Calculated properties

crystal	space group	functional	result
K₂Os₃O₈	C2/m	r2SCAN+rVV10	net magnetic moment 0.00 μB per atom
Ca₂CdAsP	Cmc2₁	HSE06	theoretical least direct gap 1.80 eV
AgAuF₆	P2₁/c	r2SCAN+rVV10	volume 15.2 Å³ per atom
K₂ZnSi₅S₁₂	P1	r2SCAN+rVV10	formation energy -0.96 eV per atom
NiMn₂Cl₆	P2/m	r2SCAN+U+rVV10	density 3.33 g/cm³; energy above competing phases 31 meV/atom
rock salt GdBi	-	r2SCAN	shear modulus 35 GPa; Young's modulus 86 GPa
Pt₄AgHg₃	I4/mmm	r2SCAN	volume 17.2 Å³ per atom
Tl₂HgCd₂Te₄	C2/c	r2SCAN+rVV10	shear modulus 13 GPa; Young's modulus 33.6 GPa